Computed values

Task: estimate the MS0 result for Ge6SiC [P3m1].
Answer: calculated band gap 0.00 eV

Q: What does rSCAN give for calcium yttrium tin nitride (CaY2SnN) [P4/mmm]?
A: The calculated band gap is 0.00 eV.

Task: estimate the optB88-vdW result for lithium hafnium chloride (Li2HfCl6) [R-3].
Answer: calculated band gap 3.96 eV

Task: estimate the LDA result for lead lanthanum sulfide (Pb2LaS3) [P-3m1].
Answer: calculated band gap 0.00 eV

Task: estimate the r2SCANh result for CsKH2Cl4 [I422].
Answer: calculated band gap 6.71 eV

Q: What does HSE06 give for CaGeBr4 [C2/m]?
A: The calculated band gap is 3.39 eV.

Q: What does r2SCAN give for calcium magnesium nitride (Ca3MgN) [Pm-3m]?
A: The calculated band gap is 0.00 eV.

Task: estimate the evGW0@r2SCAN result for SnPbGeTe3 [Cc].
Answer: calculated band gap 0.46 eV

Q: What does HSE06 give for K2ScSbTe4 [P2/m]?
A: The calculated band gap is 1.67 eV.

Task: estimate the HSE06 result for SrCaMg4Si2Sn2 [Amm2] (using the SrCaMg4Ga2Sn2 cell parameters).
Answer: calculated band gap 0.00 eV

Task: estimate the LMBJ result for magnesium zinc oxide (Mg2ZnO3) [P-6m2] (ε_biax = +2% in the (0001) plane).
Answer: calculated band gap 3.93 eV

Task: estimate the PBEsol result for InGa3PSb2As [Pmm2] ([001] axis strained uniaxially by -3%) (remark: doubtful: the gap is so narrow that the bands may be crossed or inverted).
Answer: calculated band gap 0.03 eV

As measured, C (Fd-3m) has a band gap of 5.4 eV (diamond, 0 K).
Q: What does DD-RSH-CAM give for diamond (carbon)?
A: The calculated band gap is 5.65 eV.

Q: What does B1WC give for MgCdZnO3 [P3m1] (-1.5% biaxial strain in the (0001) plane, other dimensions held)?
A: The calculated band gap is 1.83 eV.

Q: What does evGW0@r2SCAN give for half-Heusler NbRhSn ([111] axis strained uniaxially by +1.5%)?
A: The calculated band gap is 0.97 eV.

Q: What does PBEsol give for NbZr2C [Cmcm] (+3% biaxial strain in the (010) plane, other dimensions held)?
A: The calculated band gap is 0.00 eV.

Q: What does HISS give for Sn4Se3Te [R-3m] (ε_biax = +1.5% in the (0001) plane)?
A: The calculated band gap is 0.00 eV.

Q: What does r2SCAN50 give for tetragonal zircon BiVO4 [I41/amd] (+3% uniaxial strain along [001])?
A: The calculated band gap is 6.59 eV.

Task: estimate the HSE06 result for KRbIn2As2O [Cm] (+1.5% shear deformation between [010] and [100]).
Answer: calculated band gap 1.46 eV

Q: What does HSE06 give for InAl2NAs2 [Imm2]?
A: The calculated band gap is 0.80 eV.

Task: estimate the PBEsol result for Sc3NiCu2 intermetallic [Cmmm] (pressurized to 2 GPa).
Answer: calculated band gap 0.00 eV

Q: What does r2SCAN+rVV10 give for Mo6Sn2O [P-3m1]?
A: The calculated band gap is 0.00 eV.

Task: estimate the optB88-vdW result for lanthanum yttrium vanadium oxide (LaYV2O8) [I-4].
Answer: calculated band gap 2.83 eV

Task: estimate the PBEsol result for CdMg4S2Te3 [Cm].
Answer: calculated band gap 1.51 eV